trigonal Co5Te8 [P-3m1, #164]
functional: r2SCAN meta-GGA
net spin moment: 0.2 μ_B/atom

AgGa2Si2AsP4 [P1]
functional: HSE06 hybrid DFT
theoretical minimum direct energy gap: 2.19 eV
theoretical band gap including spin-orbit coupling: 1.88 eV

orthorhombic Bi2SnS4 [Pnma, #62], gap: HSE06
functional: r2SCAN with the gap of HSE06, with independent particles
thickness needed to block 193 nm light to OD 3: 52 nm
film refractive index at 193 nm: 1.14
imaginary refractive index k of the film at 193 nm: 2.15

tetragonal Ag3In8Ga [P422, #89], wavelength: 633, thickness: 10
functional: PBEsol, from the optical spectrum
intraband plasma frequency: 6.79 eV

Sb2O(SO4)2 [C2/c]
functional: HSE06 hybrid DFT
theoretical band gap: 4.6 eV

monoclinic Na3NbO4 [C2/m, #12]
functional: r2SCAN+rVV10
crystal density: 3.93 g/cm³
energy relative to competing phases: -113 meV atom⁻¹
cohesive energy: 5.17 eV atom⁻¹
observed: density = 3.84 g/cm³ (monoclinic)

perovskite SrMoO3 [Pm-3m, #221]
functional: r2SCAN meta-GGA
theoretical band gap: 0.0 eV

triclinic Po3Se4 [P-1, #2]
functional: r2SCAN+rVV10, from the Fermi surface
directionally averaged Drude plasma energy: 0.46 eV